First-principles data

formula, case, method, remark, resonance frequency for phonon scattering [THz]
4H-SiC, "point defect Ag_C, 4H, hexagonal C site, charge state +3", HSE06 (partly with r2SCAN force constants) + T-matrix, "not checked against measurements; the defect's scattering is probably a little low; a weak resonance can come from the cell's size; from a small supercell, whose images affect the defect strongly", 1.5